First-principles data

orthorhombic Sr₂Rh₄BiSb₃ (C222), Sn substitutional on Sb (5-fold site), 1 of 9 replaced | DFT-r2SCAN | DOS within ~0.4 eV of EF 0.636 states/eV per atom
Sn2HgSeTe2 (C2) | DFT-PBEsol | DOS within ~0.4 eV of EF 0.391 states/eV per atom
monoclinic Y₃Pd₂Si₃ (P2₁/m), neutral missing Pd atom, 32-atom supercell | DFT-PBEsol | DOS within ~0.4 eV of EF 0.513 states/eV per atom
ScCoPdZn (F-43m) | SOGGA11 | DOS within ~0.4 eV of EF 0.536 states/eV per atom